* ordered Hg0.5Mg0.5Te (11-20) (#160), film thickness 4.6 Å: WC IP 5.54 eV